* (112̄0) trigonal MoMnGaC surface (space group P3̄m1, No. 164), 5.9 Å slab: r2SCAN magnetic moment per atom 0.74 μ_B/atom
* monoclinic La₂PdRh (space group Pm, No. 6): PBEsol bulk modulus B 82 GPa
* (100) tetragonal YRuSn₃ surface (space group I4mm, No. 107), 9.3 Å slab: HSE06 (remark: doubtful: the cells may differ in a second way, such as a distortion that only some of them made, so their differences needn't come from the stated change) E_vac − E_F 4.23 eV
* TaCrAlC (space group P-6m2): r²SCAN+rVV10 enthalpy of formation -0.35 eV per atom
* BaSiF6 (space group R-3m), (11-20) surface, 7.2 Å film: r2SCAN CBM depth below vacuum 1.05 eV
* tetragonal RbCuCl₃ (rubidium copper trichloride) (space group I4/mmm, No. 139), (100) surface, 6.8 Å slab: PBEsol valence band maximum below the vacuum level 6.43 eV
* SrV3O8 (space group C2/m): HSE06 magnetic moment per atom 0.08 μ_B/atom
* (112̄0) trigonal AuAg₄In surface (space group P3m1, No. 156), 8.9 Å slab: PBEsol specific surface energy 0.89 J m⁻²
* hexagonal BaNi₃ (space group P6₃/mmc, No. 194): PBEsol density of states within about 0.4 eV of the Fermi energy 1.170 states/eV per atom
* LaScNi4 (space group F-43m), Zr substituting for Sc, 1 in 4: r²SCAN+rVV10 ΔE_sub 0.56 eV
* triclinic Pt₅Ni₆ (space group P1, No. 1), neutral vacant Ni site (Va_Ni) (site 5 of 6), 33-atom supercell: PBEsol average outward displacement of the defect's nearest neighbors -0.018 Å, maximum host-atom displacement 0.044 Å
* MgPt2Ni (space group P4/mmm), neutral Ni vacancy, 32-atom cell: r²SCAN+rVV10 density of states within about 0.4 eV of the Fermi energy 0.629 states/eV per atom, DOS spin polarization near E_F -37.77 %, maximum local spin moment 0.973 μ_B
* orthorhombic Ti₂TaSi₆ (space group C222, No. 21): OFR2 theoretical band-gap energy 0.00 eV
* Ag2CuAl4 (space group Imm2), (010) surface, 5.8 Å film: PBEsol (remark: doubtful: the cell's symmetry or starting geometry may have kept it from a lower structure) E_vac − E_F 4.45 eV
* SnGe4SSe4 (space group R3m), Al substituting for Sn, 1 in 4: PBEsol lattice constant a 3.916 Å, c-axis length 50.79 Å, mean dopant-site bond length (CN = 3) 2.287 Å, per-atom volume change ΔV/V_0 0.827 %
* tetragonal YV₂Pd₉ (space group P4/mmm, No. 123), Au dopant on a Pd site (Au_Pd) (site 2 of 4), sublattice concentration 1/18: r2SCAN maximum local spin moment 1.672 μ_B